[r2SCAN+rVV10] one P atom on free-standing monolayer h-BN with a tetravacancy centred on a missing N (the N and its three neighbours) whose 6 edge atoms are O, TS geometry for crossing the membrane: ΔE_def of the membrane = 0.27 eV, total spin moment Ms = 1 μB